1. K₃Mg₂Mn₄Zn₆P₉ (space group C2/m): r²SCAN net magnetization 0.00 μB/atom
2. titanium manganese germanide Ti₆MnGe (space group Cmc2₁): r²SCAN net magnetization 0.00 μB/atom
3. yttrium cobalt titanium nitride Y₂CoTi₂N₅ (space group Cm): r²SCAN net magnetization 0.00 μB/atom
4. iron niobium antimonide Fe₂NbSb (space group P-4m2): r2SCAN+rVV10 (remark: the magnetic order is undecided) net magnetization 0.66 μB/atom